Calculated properties

[r2SCANh] Sn₇RhO₁₆ (R3̄): theoretical density = 7.65 g/cm3, formation energy with respect to competing phases = 131 meV atom⁻¹